Calculations on SrCsH3 in Pm-3m, No. 221 (-1% uniaxial strain along [001]) with r2SCAN meta-GGA yield a calculated lowest direct bandgap of 3.250 eV.
Calculations on AlCoCuMn in F-43m, No. 216 with OFR2 yield an electronic DOS in a window of about ±0.2 eV centered on the Fermi energy of 0.626 states/eV per atom, an average Fermi velocity of 4.510 10⁵ m/s, a spin polarization near E_F of -32.37 % and a largest atomic spin magnetic moment of 3.265 Bohr magnetons.
With PET-MAD-S 1.6 (machine-learned potential), we obtain for Li2IrMg in P4/mmm, No. 123 an E_form of -0.09 eV/atom.
Calculations on SnCuCoSc in F-43m, No. 216 with PBEsol+DMFT yield a maximum long-time d-shell magnetic moment in the paramagnetic phase of 0.484 Bohr magnetons, a max. instantaneous d moment of 1.427 Bohr magnetons and a quasiparticle mass enhancement of 1.503.
With GGA-PBEsol, we obtain for GaAgSe2 in P4_2/m, No. 84 a polycrystalline shear modulus in the Voigt-Reuss-Hill approximation of 3.37 GPa, a Hill Young's modulus E_H of 8.92 GPa, a stiffness matrix element C11 of 12.79 GPa, a stiffness matrix element C12 of 2.16 GPa and a stiffness matrix element C13 of 3.55 GPa.
With evGW0@r²SCAN, we obtain for Al2Ga2ZnMgO8 in Imm2, No. 44 (-0.5% biaxial strain in the (001) plane) a calculated bandgap energy of 6.40 eV.
With HSE03, we obtain for CuInSb in I4mm (on the lattice of AgInSb) (remark: doubtful) an average Fermi velocity of 10.14 10⁵ m/s.
Calculations on W2CaSrO8 in I-4, No. 82 with PET-MAD-S 1.6 (machine-learned potential) yield a polycrystalline shear modulus in the Voigt-Reuss-Hill approximation of 36.24 GPa, a Hill Young's modulus E_H of 94.84 GPa, a stiffness matrix element C11 of 138.4 GPa, a stiffness matrix element C12 of 68.31 GPa, a stiffness matrix element C13 of 52.40 GPa and a stiffness matrix element C33 of 123.5 GPa.
With GGA-PBEsol, we obtain for Ti2Co3Ni2Al3 in P4mm (at 8 GPa) an electronic DOS in a window of about ±0.2 eV centered on the Fermi energy of 0.754 states/eV per atom and a spin polarization near E_F of 3.08 %.
With SOGGA, we obtain for wurtzite-stannite SnHgAg2Se4 (-1% uniaxial strain along [001]) an E_strain of 0.486 meV atom⁻¹ and a tension-positive uniaxial stress of -0.570 GPa.
With rev-vdW-DF2, we obtain for BTe in Fmm2, No. 42 (+1.12% shear strain between [010] and [100]) an E_strain of 0.136 meV atom⁻¹ and a τ_shear of 0.185 GPa.
With TASK, we obtain for chalcopyrite CuBSe2 a median optical transition energy E_med of 6.020 eV.
Calculations on NbPb2N3 in C2/c, No. 15 with PET-MAD-S 1.6 (machine-learned potential) yield an atomic volume of 18.3 A^3/atom.
With rVV10, we obtain for Mo2NbS3Te2Se in Cm, No. 8 an atomic volume of 22.3 A^3/atom.
With GGA-PBEsol, we obtain for CoFeCr10 in I4/mmm, No. 139 an atomic volume of 11.1 A^3/atom.
Calculations on SnGeSi4N8 in Pm, No. 6 with GGA-PBEsol yield a calculated bandgap energy of 2.78 eV.
With GGA-PBEsol, we obtain for Pb4ZnS2Se3 in R-3m an E_form of -0.50 eV/atom.
Calculations on CoSc2O in R-3m (-1% uniaxial strain along [0001]) with r2SCAN meta-GGA yield a lattice parameter along the a axis of 3.115 angstrom, a unit-cell parameter c of 19.26 angstrom, a density ρ of 5.074 g cm⁻³, an average nearest-neighbor distance of 2.340 angstrom, a minimum first-shell coordination distance d_min of Sc of 2.262 angstrom and a longest Sc bond length in the first coordination shell of 2.262 angstrom.
With PBEsol+DMFT, we obtain for MoReTe4 in P-6m2 a calculated bandgap energy of 0.00 eV.
Calculations on Mg2BeSeTe2 in Imm2, No. 44 (-1.2% biaxial strain in the (010) plane) with r2SCAN meta-GGA yield an atomic volume of 26.9 A^3/atom.
With r²SCAN+rVV10, we obtain for Pb4O2TeSe in Amm2 (remark: doubtful) a directionally averaged hole effective mass (harmonic mean) of 0.463 m₀.
With r2SCAN meta-GGA, we obtain for In3GaN2Sb2 in Pm, No. 6 (-1.2% uniaxial strain along [001]) (remark: doubtful: the average over energy may be far from the value at the Fermi level itself, and can even change the other way) an electronic DOS in a window of about ±0.2 eV centered on the Fermi energy of 0.263 states/eV per atom.
With PET-MAD-S 1.6 (machine-learned potential), we obtain for W2S2TeSe in Imm2, No. 44 (remark: without LO-TO splitting) an ω_max(Γ) of 415 cm^-1.
With SCAN, we obtain for ReMoS4 in P-6m2, No. 187 (at 0.5 GPa) an electronic DOS in a window of about ±0.2 eV centered on the Fermi energy of 0.458 states/eV per atom, a spin polarization near E_F of 46.47 % and a largest atomic spin magnetic moment of 0.634 Bohr magnetons.